Calculated properties

Task: estimate the BEEF-vdW (VASP) result for O on 2 ML Pd/Pt(111) under +2.2% strain.
Answer: O adsorption energy at 1/4 ML -1.15 eV, O adsorption energy from 1/4 to 1/2 ML -0.71 eV and O adsorption energy from 1/2 to 1 ML 0.25 eV

Task: estimate the CCSD(T) at the basis limit result for the decomposition of (H3C)3Si–OSiF by loss of SiO.
Answer: reaction energy 1.752 eV

Q: What does PET-MAD (a learned potential, grain ang: 15, relaxed ang: 10) give for a Σ3 twist (110) grain boundary in Cu with C for its roomy atom and S for its tight atom?
A: The segregation energy per defect is -0.45 eV and the excess volume is 0.970 Å.

Task: estimate the HSE06 (our DFT code, unrelaxed) result for substitutional Al on Ge site 4, coordinated by 1 Ti, 1 Ge and 3 Si, in atomic layer 3 of the Si0.5Ge0.5/amorphous Ti0.33(Si,Ge)0.67 interface (sample 4).
Answer: segregation energy from the bulk -0.72 eV and shift of the electron barrier 0.650 eV

Task: estimate the HSE06 (VASP, unrelaxed, spin orbit: False) result for sample 6 of the contact of amorphous Ti0.50(Si,Ge)0.50 on Si0.5Ge0.5 with Ge replaced by Sb at plane 4, site 3 (1 Ge and 3 Si neighbours).
Answer: segregation energy from the bulk -0.49 eV and shift of the electron barrier -0.773 eV

Task: estimate the the mean of r2SCAN and BEEF-vdW result for O on 2 ML Ir/Ag(111) under -4.2% strain.
Answer: O adsorption energy at 1/4 ML -1.86 eV and energy of swapping the top two layers under oxygen 0.00 eV/atom

Task: estimate the HSE06 with spin–orbit coupling result for the As-doped a-Ti0.62Si0.38/Si contact (sample 1, dopant on Si site 8 in the film, coordination 6 Ti + 2 Si).
Answer: segregation energy from the bulk -0.77 eV and shift of the electron barrier -0.064 eV

Q: What does ωB97M-V (PySCF) give for the insertion SiF(OH) + H3Si–OH → H3Si–SiF(OH)–OH?
A: The binding energy of the complex is 21.86 kJ/mol.